formula & system & theory & remark & piezoelectric constant e31 [C/m²] & piezoelectric constant e32 [C/m²] & piezoelectric constant e15 [C/m²] & piezoelectric constant e24 [C/m²] \\
\hline
Al-doped polar orthorhombic ZrO$_2$ (Pca2₁) with Al on 6.25% of cation sites and charge-compensating vacancies on 1.56% of O sites & coherently strained (001) film, -3% biaxial, disorder represented by one Zr$_{30}$Al$_2$O$_{63}$ quasirandom cell, single ferroelectric domain, 1-axis long, 3-axis parallel to the fluorite-referenced polarization & DFT-LDA & not checked against measurements & 0.22 & -1.77 & 0.17 & 1.16 \\